Calculated properties

Crystal  Symmetry  Case  Theory  Result
orthorhombic cobalt nickel silicide CoNiSi2(110)  Pmm2  8.6 Å film  DFT (LDA)  electronic DOS in a window of about ±0.2 eV centered on the Fermi energy 0.550 states/eV per atom; highest spin magnetic moment among all atomic sites 0.000 μ_B
rhombohedral hafnium tantalum silicide HfTaSi2  R-3m  -  DFT-PBEsol  electronic DOS in a window of about ±0.2 eV centered on the Fermi energy 0.542 states/eV per atom; ⟨vF⟩ 4.745 10⁵ m/s